With r2SCAN ΔSCF on r2SCAN+rVV10 geometries, we obtain for a Cl atom (in Cl2Ti; bonded to Ti; accepting an H bond from N; one of 2 alike) of the adsorbed product of the step N-TiCl3* + H → N-TiCl2* + HCl (earlier: TiCl4 binds at N-H and loses Cl as HCl) on TiN(111) with NH adsorbed at 100% of the lattice positions that the next N atoms would occupy (coverage 1.08 per nm²) (remark: not checked against measurements; an idealized termination; the product may have lower forms) a Cl 2p3/2 BE shift (after adding the work function of the surface without adsorbates, reference: Cl attached to Ti in TiCl4 vapor) of -5.22 eV, a Cl 2p3/2 BE shift, initial-state part (adsorbate-free surface WF added, reference: Cl bonded to Ti in gas-phase TiCl4) of -3.51 eV and a Cl 2p3/2 BE shift due to final-state effects, referenced to Cl bound to Ti in TiCl4 vapor (WF of the adsorbate-free surface added to the BE) of -1.71 eV. Calculations on a Cl atom (in AlCl; bonded to Al) of the adsorbed product of the step O-H* + O-AlMeCl* → (O)2AlCl* + CH4 (earlier: AlMe2Cl monomer binds at O-H and loses Me as CH4) on hydroxyl-covered hexagonal La2O3(0001) bearing 10.0 OH groups per square nanometer (coverage 0.83 per nm²) with PBEsol ΔSCF on r2SCAN+rVV10 geometries (remark: not checked against measurements; one of several forms of this termination; the surface is metastable, as it has a lower form; the product may have lower forms; a little less sure, as it converged slowly) yield a ΔBE Cl 2p3/2 vs. gaseous AlMe2Cl reference (Cl bonded to Al) of -2.79 eV. With r2SCAN ΔSCF on r2SCAN+rVV10 geometries, we obtain for a Cl atom (bonded to Si, and to Ir of the surface) of intact adsorbed SiMe2Cl2 on uncovered (111) face of iridium (coverage 0.98 per nm²) (remark: not checked against measurements; at best metastable, as a reacted form is lower) a core-level Cl 2p3/2 binding-energy shift (relative to Cl bonded to Si in gaseous SiMe2Cl2, after adding the adsorbate-free surface's work function) of -0.94 eV, an initial-state part of the Cl 2p3/2 shift (relative to Cl bonded to Si in gaseous SiMe2Cl2, after adding the adsorbate-free surface's work function) of 1.68 eV and a final-state (screening) part of the Cl 2p3/2 shift (relative to Cl bonded to Si in gaseous SiMe2Cl2, after adding the adsorbate-free surface's work function) of -2.62 eV. Calculations on a Cl atom (bonded to Al, and to Ti of the surface; one of 2 alike) of intact adsorbed AlCl3 on bare, unpassivated (101) surface of the anatase polymorph of TiO2 (coverage 0.86 per nm²) with PBEsol ΔSCF on r2SCAN+rVV10 geometries (remark: not checked against measurements) yield a Cl 2p3/2 core-level shift (CLS) from the line of Cl bound to Al in gas-phase AlCl3 of -1.99 eV. With PBEsol ΔSCF on r2SCAN+rVV10 geometries, we obtain for a Cl atom (bonded to Nb; Cl-Nb 2.33 Å; one of 4 alike) of intact adsorbed NbCl5 on Si(100)-(2×1):H,OH with one of each on every dimer and all OH along the same edge of the row (coverage 0.85 per nm²) (remark: not checked against measurements; the surface is metastable, as it has a lower form; less sure, as electrons probably drifted into a level that the hole pulls down) an E_B(Cl 2p3/2) minus mean E_B of the 5 Cl bonded to Nb in gaseous NbCl5 of -2.57 eV. With all-electron r2SCAN ΔSCF on r2SCAN+rVV10 geometries, we obtain for a Cl atom (bonded to Ta; Cl-Ta 2.32 Å; one of 2 alike) of gaseous tantalum pentachloride (TaCl5) (isolated molecule) (remark: its lab check passed, but lacked some of these elements) a Cl 2p3/2 core-level shift (CLS) from the line of Cl bound to H in gas-phase HCl of -1.80 eV. With HSE06 ΔSCF on r2SCAN+rVV10 geometries, we obtain for a Cl atom (in Cl3Zr; bonded to Zr; one of 2 alike) of the adsorbed product of the step O-H* + ZrCl4 → O-ZrCl3* + HCl on OH-terminated amorphous HfO2 (6.7 OH nm⁻²) (coverage 0.84 per nm²) (remark: not checked against measurements; one small patch, and a learned potential made the glass; the product may have lower forms) a Cl 2p3/2 core-level shift (CLS) from the line of Cl bound to Zr in gas-phase ZrCl4 of -2.94 eV. Calculations on a Cl atom (in AlCl2; bonded to Al; one of 2 alike) of the adsorbed product of the step N-H* + AlCl3 → N-AlCl2* + HCl on α-cristobalite SiO2(101) with 4.9 NH2 per nm² (coverage 0.61 per nm²) with HSE06 ΔSCF on r2SCAN+rVV10 geometries (remark: not checked against measurements; one of several forms of this termination; the surface is metastable, as it has a lower form; the product may have lower forms) yield a Cl 2p3/2 core-level shift (CLS) from the line of Cl bound to Al in gas-phase AlCl3 of -3.08 eV. With PBEsol ΔSCF on r2SCAN+rVV10 geometries, we obtain for a Cl atom (bonded to Ti; Cl-Ti 2.23 Å) of intact adsorbed TiCl4 on bare, unpassivated amorphous Al2O3 (coverage 0.90 per nm²) (remark: not checked against measurements; one small patch, and a learned potential made the glass; at best metastable, as a reacted form is lower) a Cl 2p3/2 core-level shift (CLS) from the line of Cl bound to Ti in gas-phase TiCl4 of -1.87 eV. With r2SCAN ΔSCF on r2SCAN+rVV10 geometries, we obtain for a Cl atom (in C2H6ClSi; bonded to Si, and to Zr of the surface) of reacted SiMe2Cl2 (split into C2H6ClSi (on O and Zr) and Cl (on Zr)) on bare monoclinic ZrO2(-111) (coverage 0.75 per nm²) (remark: not checked against measurements; other products may be lower) a core-level Cl 2p3/2 binding-energy shift (relative to Cl bonded to Si in gaseous SiMe2Cl2) of -0.78 eV, an initial-state part of the Cl 2p3/2 shift (relative to Cl bonded to Si in gaseous SiMe2Cl2) of 0.55 eV and a final-state (screening) part of the Cl 2p3/2 shift (relative to Cl bonded to Si in gaseous SiMe2Cl2) of -1.33 eV.